{"formula": "(101)-oriented Rh2NiAl3 surface", "sg": "P4/mmm", "case": "11.2 Å film", "xc": "PBEsol", "density of states within about 0.2 eV of the Fermi energy [states/eV per atom]": 0.557}
{"formula": "(100)-oriented MnPdNiGa surface", "sg": "I-4m2", "case": "9.5 Å film", "xc": "r2SCAN", "density of states within about 0.2 eV of the Fermi energy [states/eV per atom]": 0.526, "DOS spin polarization near E_F [%]": -15.32, "maximum local spin moment [μB]": 4.367}
{"formula": "(110)-oriented Ca4ZnAl surface", "sg": "P4/mmm", "case": "7.8 Å film", "xc": "r2SCAN", "remark": "doubtful", "density of states within about 0.2 eV of the Fermi energy [states/eV per atom]": 0.747}
{"formula": "(100)-oriented AuAl surface", "sg": "Pnma", "case": "15.5 Å film", "xc": "rVV10", "density of states within about 0.2 eV of the Fermi energy [states/eV per atom]": 0.316}
{"formula": "PuSb", "sg": "Fm-3m", "case": "(001) surface, 9.2 Å film", "xc": "mTASK", "density of states within about 0.2 eV of the Fermi energy [states/eV per atom]": 0.983, "DOS spin polarization near E_F [%]": 87.97, "maximum local spin moment [μB]": 5.206}
{"formula": "Ni2AsSe2", "sg": "P63/mmc", "case": "sheet, 1 layer", "xc": "r2SCAN", "density of states within about 0.2 eV of the Fermi energy [states/eV per atom]": 0.450}
{"formula": "Sc4Zn3Si", "sg": "R-3m", "xc": "GAM", "density of states within about 0.2 eV of the Fermi energy [states/eV per atom]": 0.657}
{"formula": "YScAg4", "sg": "P4/mmm", "case": "(110) surface, 10.1 Å film", "xc": "HSE06", "density of states within about 0.2 eV of the Fermi energy [states/eV per atom]": 0.487}
{"formula": "(11-20)-oriented Ti4RuAlN2 surface", "sg": "P-6m2", "case": "4.4 Å film", "xc": "r2SCAN+SOC", "density of states within about 0.2 eV of the Fermi energy [states/eV per atom]": 0.723}
{"formula": "(001)-oriented NbGe surface", "sg": "P2_13", "case": "15.3 Å film", "xc": "LDA", "density of states within about 0.2 eV of the Fermi energy [states/eV per atom]": 0.526}
{"formula": "Zr3Ta2C5", "case": "(100)-cut slab, about 14 Å thick ({211} on the underlying cubic axes), with Al for the outermost Ta", "xc": "PBEsol", "density of states within about 0.2 eV of the Fermi energy [states/eV per atom]": 0.368}
{"formula": "Ru3Ga2Al", "sg": "Cmmm", "case": "(100) surface, 4.2 Å film", "xc": "r2SCAN+SOC", "density of states within about 0.2 eV of the Fermi energy [states/eV per atom]": 1.282}
{"formula": "(100)-oriented YCo2Ge2 surface", "sg": "I4/mmm", "case": "7.8 Å film", "xc": "HSE06", "density of states within about 0.2 eV of the Fermi energy [states/eV per atom]": 0.426}
{"formula": "(101)-oriented Pd5Ag surface", "sg": "P4/mmm", "case": "10.7 Å film", "xc": "optB88-vdW", "density of states within about 0.2 eV of the Fermi energy [states/eV per atom]": 1.696}
{"formula": "TiPd", "case": "(100)-cut slab, about 11 Å thick, with Ni for the outermost Pd", "xc": "PBEsol", "density of states within about 0.2 eV of the Fermi energy [states/eV per atom]": 1.302}
{"formula": "CaPtAl", "case": "(100) film, about 7 Å thick, with Si for the outermost Al", "xc": "HISS+SOC", "density of states within about 0.2 eV of the Fermi energy [states/eV per atom]": 0.274}
{"formula": "ZrTaC", "sg": "C2/m", "xc": "PBEsol", "density of states within about 0.2 eV of the Fermi energy [states/eV per atom]": 0.703}
{"formula": "(110)-oriented AuZn4Ga surface", "sg": "P4/mmm", "case": "9.7 Å film", "xc": "r2SCAN", "remark": "doubtful", "density of states within about 0.2 eV of the Fermi energy [states/eV per atom]": 0.261}
{"formula": "ScPdSi", "sg": "P-6m2", "xc": "r2SCAN-L", "density of states within about 0.2 eV of the Fermi energy [states/eV per atom]": 0.407}
{"formula": "CuO2", "sg": "R-3m", "case": "2D sheet, 1 layer", "xc": "r2SCAN+D3(BJ)", "density of states within about 0.2 eV of the Fermi energy [states/eV per atom]": 1.539}
{"formula": "(100)-oriented TaNb2Al9 surface", "sg": "C2/m", "case": "8.5 Å film", "xc": "BEEF-vdW", "density of states within about 0.2 eV of the Fermi energy [states/eV per atom]": 0.804}
{"formula": "MgPdGa", "sg": "I4mm", "case": "(100) surface, 8.1 Å film", "xc": "r2SCAN+rVV10", "density of states within about 0.2 eV of the Fermi energy [states/eV per atom]": 0.329}
{"formula": "U2Ir2Sn", "sg": "P4/mbm", "xc": "N12", "density of states within about 0.2 eV of the Fermi energy [states/eV per atom]": 2.123, "DOS spin polarization near E_F [%]": 60.71, "maximum local spin moment [μB]": 1.102}
{"formula": "Ru5Rh", "sg": "P-6m2", "xc": "r2SCAN", "density of states within about 0.2 eV of the Fermi energy [states/eV per atom]": 0.863}